Computed values

crystal & space group & functional & bulk modulus [GPa] \\
\hline
Be5Se2Te3 & I-4m2 & DFT-HSE06 & 68 \\